Computed values

We ran DFT (PBEsol) on tetragonal Hf2Cd in I4/mmm and found that its bulk elastic modulus is 99 GPa.
We ran DFT (r2SCAN) on MgHgS2 in P-4m2 and found that its bulk elastic modulus is 59 GPa.